Calculated properties

Calculations on a thin (111)-oriented layer of Sc$_{3}$Al (ca. 10 Å thick) with GGA-PBEsol yield a WF of 3.79 eV.